formula	case	method	remark	result
otherwise H-covered 4H-SiC(000-1)	reaction F* + H* → HF(g) (recombinative desorption) at two neighbouring top atoms (C-F and C-H), 0.98 nm² cell	transition-state theory on RPBE//r2SCAN+rVV10	r2SCAN+rVV10 missed its lab check on barriers; a spin crossing wasn't calculated	log10 of the rate constant of crossing the barrier in s⁻¹ (1100 °C) 5.3; log10 of the rate constant of crossing the barrier in s⁻¹ (1350 °C) 6.8; log10 of the rate constant of crossing the barrier in s⁻¹ (1600 °C) 7.9
hydroxylated monoclinic ZrO$_{2}$ (001) with a bridging OH density of 7.5 nm⁻²	reaction O-AlMe(OiPr)* + H2O → O-Al(OH)(OiPr)* + CH4 (co-reactant's ligand exchange; following O-H* + AlMe2(OiPr) → O-AlMe(OiPr)* + CH4; the grafted Al is bonded to two O and one OH of the surface), periodic cell with a 1.07 nm² cross section	transition-state theory on rev-vdW-DF2//r2SCAN+rVV10	r2SCAN+rVV10 missed its lab check on barriers	log10 of the rate constant of crossing the barrier in s⁻¹ (from the adsorbed state, 400 °C) 6.6
AlN(10$\bar{1}$0) with NH$_{2}$ and H coadsorbed on all surface Al and N sites, respectively (one per site)	reaction N-H* + AlH3(NMe3) → N-AlH2(NMe3)* + H2 (first ligand exchange), periodic cell with a 0.93 nm² cross section	transition-state theory on HSE06-D3(BJ)//r2SCAN+rVV10	r2SCAN+rVV10 missed its lab check on barriers; a higher saddle may lie on the way; a lower path may exist	log10 of the rate constant of crossing the barrier in s⁻¹ (from the adsorbed state, 100 °C) -0.7; log10 of the rate constant of crossing the barrier in s⁻¹ (from the adsorbed state, 200 °C) 2.1; log10 of the rate constant of crossing the barrier in s⁻¹ (from the adsorbed state, 300 °C) 4.0; log10 of the rate constant of crossing the barrier in s⁻¹ (from the adsorbed state, 400 °C) 5.3
SiO$_{2}$(101) surface (α-cristobalite) bearing 4.9 OH/nm² as single silanols	reaction O-SnMe(NMe2)2* + O3 → O-Sn(NMe2)2(OOOMe)* (oxidant's insertion; following O-H* + SnMe(NMe2)3 → O-SnMe(NMe2)2* + HNMe2; the grafted Sn is bonded to one O of the surface), 1.63 nm² slab cell	transition-state theory on rev-vdW-DF2//r2SCAN+rVV10	not checked against measurements; a spin crossing wasn't calculated; a structure isn't fully relaxed; its electronic state is in doubt; one determinant describes ozone poorly; the surface has already gained unpaired spins	log10 of the rate constant of crossing the barrier in s⁻¹ (from the adsorbed state, 100 °C) 0.7; log10 of the rate constant of crossing the barrier in s⁻¹ (from the adsorbed state, 200 °C) 3.3; log10 of the rate constant of crossing the barrier in s⁻¹ (from the adsorbed state, 300 °C) 5.0; log10 of the rate constant of crossing the barrier in s⁻¹ (from the adsorbed state, 400 °C) 6.1
H/Ge(001)-(2×1), H-covered everywhere but the reaction site	reaction SnH2* → Sn* + H2(g) (elimination from an adsorbed fragment; the group's H leaves with one of its own H atoms) bridging neighbouring atoms of two dimers in one row (Ge and Ge), 2.56 nm² slab cell	transition-state theory on HSE06-D3(BJ)//r2SCAN+rVV10 with a CCSD(T) cluster correction	not checked against measurements	log10 of the rate constant of crossing the barrier in s⁻¹ (300 °C) -0.9; log10 of the rate constant of crossing the barrier in s⁻¹ (400 °C) 1.2; log10 of the rate constant of crossing the barrier in s⁻¹ (500 °C) 2.8
β-Si$_{3}$N$_{4}$(0001) terminated with 6.0 NH$_{2}$ and 6.0 NH groups per nm²	reaction Al-N-H* + SiH2Cl2 → Al-N-SiH2Cl* + HCl (next cycle's ligand exchange; following N-H* + AlMe3 → N-AlMe2* + CH4 and then N-AlMe2* + NH3 → N-AlMe(NH2)* + CH4 and then N-AlMe(NH2)* + NH3 → N-Al(NH2)2* + CH4; the grafted Al is bonded to one N and two NH2 of the surface), periodic cell with a 1.50 nm² cross section	transition-state theory on rev-vdW-DF2//r2SCAN+rVV10	r2SCAN+rVV10 missed its lab check on barriers; the products lie above the transition state	log10 of the rate constant of crossing the barrier in s⁻¹ (from the adsorbed state, 100 °C) 6.2; log10 of the rate constant of crossing the barrier in s⁻¹ (from the adsorbed state, 200 °C) 7.4; log10 of the rate constant of crossing the barrier in s⁻¹ (from the adsorbed state, 300 °C) 8.2; log10 of the rate constant of crossing the barrier in s⁻¹ (from the adsorbed state, 400 °C) 8.7
bare TiN(100)	reaction H2O → OH* + H* (dissociative adsorption), 1.16 nm² cell	transition-state theory on rev-vdW-DF2//r2SCAN+rVV10	r2SCAN+rVV10 missed its lab check on barriers; its electronic state is in doubt	log10 of the rate constant of crossing the barrier in s⁻¹ (from the adsorbed state, 400 °C) 9.9
anatase-TiO$_{2}$ (101) surface without adsorbates	reaction SiH3* → SiH2* + H* (further dissociation; following SiH3(NiPr2) → SiH3* + NiPr2*; the grafted Si is bonded to one O of the surface), 1.16 nm² slab cell	transition-state theory on RPBE//r2SCAN+rVV10	not checked against measurements	log10 of the rate constant of crossing the barrier in s⁻¹ (100 °C) 2.2; log10 of the rate constant of crossing the barrier in s⁻¹ (200 °C) 4.3; log10 of the rate constant of crossing the barrier in s⁻¹ (300 °C) 5.7; log10 of the rate constant of crossing the barrier in s⁻¹ (400 °C) 6.7
clean GaN(10$\bar{1}$0) apart from one Sc atom occupying the nearest like top-layer site not bonded to the site	reaction H* + H* → H2(g) (recombinative desorption) at two bonded surface atoms (Ga-H and N-H), 1.32 nm² slab cell	transition-state theory on ωB97M-V//r2SCAN+rVV10	r2SCAN+rVV10 missed its lab check on barriers	log10 of the rate constant of crossing the barrier in s⁻¹ (700 °C) 0.4; log10 of the rate constant of crossing the barrier in s⁻¹ (900 °C) 2.7; log10 of the rate constant of crossing the barrier in s⁻¹ (1100 °C) 4.3
otherwise adsorbate-free InAs(110) surface	reaction SiH3* → SiH2* + H* (decomposition of an adsorbed fragment; the group's H moves to a surface In atom that is two bonds from its site, and its Si atom bonds to a surface As atom that is bonded to its site) at two bonded surface atoms (In-SiH3 and As-H), 1.57 nm² slab cell	transition-state theory on RPBE//r2SCAN+rVV10	r2SCAN+rVV10 missed its lab check on barriers	log10 of the rate constant of crossing the barrier in s⁻¹ (400 °C) -0.2; log10 of the rate constant of crossing the barrier in s⁻¹ (550 °C) 2.0; log10 of the rate constant of crossing the barrier in s⁻¹ (700 °C) 3.5
β-ZrF$_{4}$ (100) surface	ligand transfer F* + Ga(NMe2)3 → NMe2* + GaF(NMe2)2, which hands NMe2 to a top Zr atom (originally bonded to 6 F), lateral cell area of 1.54 nm²	transition-state theory on r2SCAN+rVV10	this method missed its lab check on barriers; a lower path may exist; the products lie above the transition state	log10 of the rate constant of crossing the barrier in s⁻¹ (from the adsorbed state, 150 °C) 5.2; log10 of the rate constant of crossing the barrier in s⁻¹ (from the adsorbed state, 250 °C) 6.6; log10 of the rate constant of crossing the barrier in s⁻¹ (from the adsorbed state, 350 °C) 7.6
($\bar{1}$11) surface of monoclinic HfO$_{2}$, hydroxylated with 2.3 terminal and 2.3 bridging OH per nm²	reaction O-H* + ZrI4 → O-ZrI3* + HI (first ligand exchange), periodic cell with a 1.31 nm² cross section	transition-state theory on rev-vdW-DF2//r2SCAN+rVV10	r2SCAN+rVV10 missed its lab check on barriers; other bonds change too	log10 of the rate constant of crossing the barrier in s⁻¹ (from the start of the path, 100 °C) -1.7; log10 of the rate constant of crossing the barrier in s⁻¹ (from the start of the path, 200 °C) 1.3; log10 of the rate constant of crossing the barrier in s⁻¹ (from the start of the path, 300 °C) 3.2; log10 of the rate constant of crossing the barrier in s⁻¹ (from the start of the path, 400 °C) 4.6